Computed values

Ca2 P2 S6 (P2_1/c) by r2SCAN => elastic constant (C11) 58.4 GPa, elastic constant (C12) 24.5 GPa, elastic constant (C13) 24.6 GPa, elastic constant (C22) 60.9 GPa, elastic constant (C23) 30.1 GPa, elastic constant (C33) 55.0 GPa
Au3 Fe1 O6 (C2/m) by r2SCAN+U => elastic constant (C46) 19.9 GPa
Ti2Cu3 (P4/nmm) by r2SCAN => elastic constant (C11) 193 GPa, elastic constant (C12) 144 GPa, elastic constant (C13) 113 GPa, elastic constant (C33) 231 GPa, elastic constant (C44) 83.9 GPa, elastic constant (C66) 130 GPa
YTi2Ru3 (P4/mmm) by r2SCAN => elastic constant (C11) 349 GPa, elastic constant (C12) 93.4 GPa, elastic constant (C13) 106 GPa, elastic constant (C33) 324 GPa, elastic constant (C44) 61.6 GPa, elastic constant (C66) 61.2 GPa
Ru1 Ta3 (Immm) by r2SCAN => elastic constant (C44) 110 GPa, elastic constant (C55) 83.7 GPa, elastic constant (C66) 93.1 GPa
Ag1 Mg1 Pd2 (P4/mmm) by r2SCAN => elastic constant (C11) 174 GPa, elastic constant (C12) 79.9 GPa, elastic constant (C13) 118 GPa, elastic constant (C33) 145 GPa, elastic constant (C44) 76.4 GPa, elastic constant (C66) 48.6 GPa
ordered W0.75Mo0.25Se0.5S1.5 (P-6m2) by r2SCAN+rVV10 => elastic constant (C11) 238 GPa, elastic constant (C12) 54.9 GPa, elastic constant (C13) 10.4 GPa, elastic constant (C33) 49.1 GPa, elastic constant (C44) 15.8 GPa
Ga1 Hf1 Ti1 Zn1 (I-4m2) by r2SCAN => elastic constant (C11) 182 GPa, elastic constant (C12) 79.0 GPa, elastic constant (C13) 96.7 GPa, elastic constant (C33) 159 GPa, elastic constant (C44) 98.3 GPa, elastic constant (C66) 58.7 GPa
Al2 Co1 Nb6 (P-62m) by r2SCAN => elastic constant (C11) 281 GPa, elastic constant (C12) 107 GPa, elastic constant (C13) 141 GPa, elastic constant (C33) 252 GPa, elastic constant (C44) 81.3 GPa
Mn1 Mo6 Te6 (C2/m) by r2SCAN+rVV10 => elastic constant (C46) 3.3 GPa
As2 P1 Sc6 Se3 (C2/m) by r2SCAN => elastic constant (C44) 84.2 GPa, elastic constant (C55) 53.8 GPa, elastic constant (C66) 50.0 GPa, elastic constant (C15) 15.0 GPa, elastic constant (C25) -7.2 GPa, elastic constant (C35) -5.4 GPa
O13 Sr5 Ti5 (P-1) by r2SCAN+U => elastic constant (C44) 64.2 GPa, elastic constant (C55) 73.9 GPa, elastic constant (C66) 77.5 GPa, elastic constant (C14) -9.1 GPa, elastic constant (C15) -22.6 GPa, elastic constant (C16) 23.8 GPa